Calculated properties

Calculations on HfCuZn$_4$ [Cmmm] with PET-OMAD-S (machine-learned potential) yield a volume of 14.6 Å³/atom.
Calculations on Cs$_4$AuBr$_3$ [Cmmm] with hybrid DFT (HSE06) yield a volume of 50.2 Å³/atom.
With PET-OMAD-S (machine-learned potential), we obtain for CuGe$_2$As$_3$ [Imm2] a volume of 21.8 Å³/atom.
Calculations on Sc$_3$ZnAl$_3$Si$_2$ [P$\bar{6}$2m] with DFT (r2SCAN) yield a volume of 17.1 Å³/atom.
Calculations on Y$_3$CuZnAg [I4/mmm] with hybrid DFT (HSE06) yield a volume of 22.9 Å³/atom.
Calculations on Lu$_2$Sc$_2$CS$_3$ [Cmmm] with DFT (PBEsol) yield a volume of 17.0 Å³/atom.
With DFT (PBEsol), we obtain for K2TeIBr3 [Fmm2] a volume of 36.9 Å³/atom.
Calculations on Ta$_5$W$_4$Cu [P4/mmm] with PET-OMAD-S (machine-learned potential) yield a volume of 16.2 Å³/atom.
Calculations on InBiTe$_2$ [R$\bar{3}$m] with DFT (r2SCAN) yield a volume of 33.7 Å³/atom.
Calculations on Sr$_2$GaGeN [P2$_1$/m] with SOGGA11 yield a volume of 24.7 Å³/atom.
Calculations on TiNbC$_2$ [P4/mmm] with PET-MAD-S 1.6 (machine-learned potential) yield a volume of 10.8 Å³/atom.
Calculations on Sc6SiGe2Br6 [C2/m] with rev-vdW-DF2 yield a volume of 24.3 Å³/atom.